low-density amorphous form of SiO₂, one CO2 molecule by r2SCAN on r2SCAN+rVV10 geometries (remark: not checked against measurements; the glass is a bond-switching model) → solution energy at the lowest site (from the free gas, negative if bound, median over 5 cells) -0.20 eV